Calculated properties

[r2SCAN] cubic Ag (Fm-3m), interstitial F (F_i) diffusion, fcc: 3D migration energy barrier Em = 0.29 eV
[r2SCAN] GaAs, interstitial N (N_i) diffusion, zinc-blende, neutral charge state, unpaired electrons: 1: energy barrier for migration in three dimensions = 1.20 eV
[HSE06] Ge, interstitial Li (Li_i) diffusion, diamond-cubic, 1+ charge state: energy barrier for migration in three dimensions = 0.47 eV
[HSE06] BN (F-43m), Sb migration by the interstitial mechanism, zinc-blende, charge -1: 3D migration energy barrier Em = 5.65 eV
[HSE06] SiC, P migration by the interstitial mechanism, 3C, charge +3 (remark: In r2SCAN a form with the displaced host atom further from the guest, or the host further rearranged, lies up to 0.5 eV below the lowest compact form; this method missed its lab check): energy barrier for migration in three dimensions = 1.84 eV
[r2SCAN] Sc2O3 (Ia-3), Br migration by the interstitial mechanism, bixbyite, charge +1: 3D migration energy barrier Em = 1.75 eV
[HSE06] Al2O3, migration of the La_Al–V_Al pair, corundum, 3- charge state (remark: The lowest form has the vacancy as far from the guest as the definition allows, so they may repel, and be kept together only by the definition; this method missed its lab check): energy barrier for migration in three dimensions = 2.67 eV
[CCSD(T) embedded in RPA+] Si, interstitial He (He_i) diffusion, diamond-cubic, neutral charge state: energy barrier for migration in three dimensions = 0.76 eV
[r²SCAN on a learned potential's paths] monoclinic Eu2SiS4 (P2_1/m), Eu vacancy migration, ion charge: 2, path: the easiest: migration energy = 1.13 eV
[r2SCAN] La2O3, B migration by the interstitial mechanism, hexagonal, charge +3 (remark: The lowest form's or the saddle's largest moves, in the smaller cell and then in HSE06, add up to over 0.8 Å, so HSE06's value is less sure; this method missed its lab check): barrier height for (0 0 1) in-plane migration = 1.19 eV
[r²SCAN on a learned potential's paths] ilmenite-type VCuO3 (R-3), Cu vacancy migration, ion charge: 1, path: the easiest: migration energy = 0.40 eV
[r2SCAN] HfO2, migration of the Sr_Hf–V_Hf pair, monoclinic, 6- charge state (remark: The guest and the vacancy have formal charges of one sign, so they may repel, and be kept together only by the definition; this method missed its lab check): barrier height for (1 0 0) in-plane migration = 3.22 eV
[HSE06] hexagonal AlN (P6_3mc), interstitial B (B_i) diffusion, wurtzite, 1- charge state, unpaired electrons: 2 (remark: If the spin changes on the way, to 0 unpaired electrons, the barrier in r2SCAN could be as low as 0.70 eV; In HSE06 the form with 0 unpaired electrons is 0.08 eV lower, and its own barrier is 0.64 eV): migration energy for two-dimensional diffusion in the (0 0 1) plane = 2.00 eV
[HSE06] GeO2, O vacancy migration, rutile, 2+ charge state (remark: not checked against measurements): migration energy for a single jump over the shortest distance (2.42 Å) = 0.60 eV
[r²SCAN+U on a learned potential's paths] Ruddlesden-Popper MnCa2O4 (I4_1/acd), interstitial Ca (Ca_i) diffusion, ion charge: 2, path: the easiest: migration energy = 0.36 eV
[r²SCAN on a learned potential's paths] Ni3N (P6322), N migration by the interstitial mechanism, path: the easiest: migration energy = 1.58 eV
[r2SCAN] SnO2, Na migration by the interstitial mechanism, rutile, charge +1 (remark: this method missed its lab check): migration energy along the [0 0 1] direction = 0.26 eV
[r2SCAN] NiSi (Pnma), Mn migration by the vacancy mechanism, orthorhombic, on Ni's site, paired with a vacancy of Ni: 3D migration energy barrier Em = 2.50 eV, highest transition state energy for dopant hopping = 1.79 eV
[CCSD(T) embedded in RPA+] MoS2, interstitial Fe (Fe_i) diffusion, bulk 2H, neutral charge state, unpaired electrons: 2 (remark: By the program's test, r2SCAN's top is a crossing of two electronic states, and not a smooth saddle; In r2SCAN, at the highest saddle, 1.0 electrons are in levels that lie above the host's conduction edge or under 0.15 eV below it, so they may be the host's, and the defect may not hold this charge there; In earlier runs, with structures that HSE06 relaxed itself, its barrier was 0.41 eV, so r2SCAN's may not suit this or the later methods; HSE06's gap at that k-point is only 0.38 eV in one structure, and the RPA is unsure at small gaps; The program warned of gap_may_close; The region's orbitals weren't clearly set apart from the rest in both structures, so the two regions may not be alike; It changes RPA+ by unusually much, and no larger region or basis confirmed that; The program warned of embedding_open_shell_cut and gap_may_close; this method missed its lab check): barrier height for (0 0 1) in-plane migration = 0.74 eV
[r2SCAN] HfZrO4, Co migration by the interstitial mechanism, ordered ferroelectric, charge +3 (remark: At the highest saddle the closed shell isn't the lowest electronic state; If the spin changes on the way, to 2 unpaired electrons, the barrier in r2SCAN in the smaller cell could be as low as 3.18 eV; If the spin changes on the way, to 4 unpaired electrons, the barrier in r2SCAN could be as low as 2.86 eV; If the spin changes on the way, to 4 unpaired electrons, the barrier in HSE06 could be as low as 2.88 eV; this method missed its lab check): migration energy along the [1 0 0] direction = 3.62 eV
[r2SCAN] cubic ZnTe (F-43m), interstitial As (As_i) diffusion, zinc-blende, 1+ charge state: 3D migration energy barrier Em = 0.73 eV
[CCSD(T) embedded in RPA+] Si2N2O, interstitial He (He_i) diffusion, orthorhombic, neutral charge state (remark: this method missed its lab check): migration energy along the [0 0 1] direction = 0.24 eV
[r2SCAN] cubic Al5Y3O12 (Ia-3d), interstitial C (C_i) diffusion, garnet, 2- charge state: 3D migration energy barrier Em = 1.34 eV
[CCSD(T) embedded in RPA+] InP, interstitial Pd (Pd_i) diffusion, zinc-blende, neutral charge state (remark: The region's orbitals weren't clearly set apart from the rest in both structures, so the two regions may not be alike): energy barrier for migration in three dimensions = 0.68 eV